rhombohedral AgAl$_{7}$ [R$\bar{3}$m], neutral H interstitial defect, 32-site supercell | r2SCAN meta-GGA | largest shift of a host atom: 0.142 Å
trigonal VSn$_{2}$Pt$_{2}$Se$_{10}$ [P$\bar{3}$m1], neutral vanadium interstitial, 45-site supercell | rVV10 | largest shift of a host atom: 0.402 Å
tetragonal CsNaSe [P4/nmm], neutral H interstitial defect, 24-site supercell | r2SCAN meta-GGA | largest shift of a host atom: 0.120 Å
orthorhombic MgCd$_{2}$SnO$_{4}$ [Amm2], neutral Mg interstitial, 32-site supercell | r2SCAN+D3(BJ) | largest shift of a host atom: 0.831 Å
orthorhombic IrCuB [Fdd2], neutral Cu interstitial, 24-site supercell | DFT (PBEsol) | largest shift of a host atom: 0.359 Å
hexagonal HfZrSnN [P$\bar{6}$m2], neutral Zr interstitial, 32-site supercell | r2SCAN meta-GGA | largest shift of a host atom: 1.977 Å
tetragonal Ba$_{4}$SbSe$_{2}$Br [I4/mmm], neutral Sb interstitial, 32-site supercell | DFT (PBEsol) | largest shift of a host atom: 2.393 Å
trigonal YIrBi [P31m], neutral vacant Bi site, 27-site supercell | r2SCAN meta-GGA | largest shift of a host atom: 0.211 Å
tetragonal Ca$_{2}$NiAuN [P4/mmm], neutral vacant Ca site, 30-site supercell | r2SCAN meta-GGA | largest shift of a host atom: 0.180 Å
tetragonal Hf$_{4}$PdCu [P4/mmm], neutral H interstitial defect, 54-site supercell | r2SCAN meta-GGA | largest shift of a host atom: 0.084 Å
MgSnS2 [Pmmm], neutral S interstitial, 24-atom cell | r2SCAN meta-GGA | largest shift of a host atom: 0.616 Å
BaCaSn2O6 [Pmn21], neutral O vacancy (site 1 of 4), 40-atom cell | HSE06 hybrid DFT | largest shift of a host atom: 0.183 Å
ScNiAlO4 [Imma], neutral O vacancy (4-fold site), 28-atom cell | r2SCAN meta-GGA (remark: not the ground state) | largest shift of a host atom: 0.166 Å
tetragonal Ca$_{2}$MnPt$_{4}$Ga$_{3}$ [P$\bar{4}$m2], neutral N interstitial defect, 30-site supercell | r2SCAN meta-GGA | largest shift of a host atom: 0.107 Å
tetragonal LaMn$_{4}$Al$_{8}$ [I4/mmm], neutral Mn interstitial, 26-site supercell | DFT (PBEsol) (remark: not the ground state; doubtful) | largest shift of a host atom: 0.465 Å
tetragonal Ba$_{4}$Ca$_{5}$ [I4/mmm], neutral Ca interstitial, 27-site supercell | r2SCAN meta-GGA | largest shift of a host atom: 1.630 Å
monoclinic In$_{5}$AlP$_{5}$As [Cm], neutral O interstitial defect, 36-site supercell | HSE06 hybrid DFT | largest shift of a host atom: 0.492 Å
D03-ordered triiron aluminide, neutral H interstitial defect, 32-site supercell | r2SCAN meta-GGA | largest shift of a host atom: 0.118 Å
orthorhombic Zr$_{3}$Pd$_{4}$P$_{4}$ [Immm], neutral vacant P site (8-fold site), 33-site supercell | r2SCAN meta-GGA | largest shift of a host atom: 0.696 Å
monoclinic Cd$_{8}$Se$_{7}$Te [Pm], neutral Se interstitial, 32-site supercell | HSE06 hybrid DFT | largest shift of a host atom: 1.091 Å
trigonal Zr$_{3}$SeTe$_{5}$ [P3m1], neutral H interstitial defect, 36-site supercell | rVV10 | largest shift of a host atom: 0.226 Å
tetragonal NbVCu$_{2}$Ge$_{4}$ [P4mm], neutral H interstitial defect, 32-site supercell | r2SCAN meta-GGA | largest shift of a host atom: 0.144 Å
tetragonal CrPt$_{3}$ [I4/mmm], neutral O interstitial defect, 32-site supercell | DFT (PBEsol) | largest shift of a host atom: 0.253 Å
tetragonal CaLa$_{4}$Te$_{5}$ [I4/m], neutral C interstitial defect, 30-site supercell | r2SCAN meta-GGA | largest shift of a host atom: 0.384 Å
monoclinic Sr$_{2}$In$_{2}$Bi$_{2}$As [C2/m], neutral vacant In site, 28-site supercell | r2SCAN meta-GGA | largest shift of a host atom: 0.150 Å
cubic PuAl$_{3}$ [Pm$\bar{3}$m], neutral Al interstitial, 32-site supercell | DFT (PBEsol) | largest shift of a host atom: 0.515 Å
monoclinic Sc$_{2}$Au$_{2}$Zn$_{3}$ [C2/m], neutral Zn interstitial, 28-site supercell | r2SCAN meta-GGA | largest shift of a host atom: 1.165 Å
tetragonal AuAsO$_{4}$ [I$\bar{4}$], neutral O interstitial, 48-site supercell | r2SCAN meta-GGA | largest shift of a host atom: 0.828 Å
tetragonal Sr$_{8}$AsP$_{5}$ [I$\bar{4}$], neutral H interstitial defect, 28-site supercell | r2SCAN meta-GGA | largest shift of a host atom: 0.124 Å
tetragonal LaYSbO$_{2}$ [I4mm], neutral B interstitial defect, 25-site supercell | r2SCAN meta-GGA | largest shift of a host atom: 0.831 Å
orthorhombic TaWMo$_{2}$ [Imm2], neutral N interstitial defect, 36-site supercell | r2SCAN meta-GGA | largest shift of a host atom: 0.316 Å
trigonal Hf$_{4}$ZrSe$_{6}$Te$_{4}$ [P3m1], neutral Se interstitial, 45-site supercell | r2SCAN+D3(BJ) | largest shift of a host atom: 2.377 Å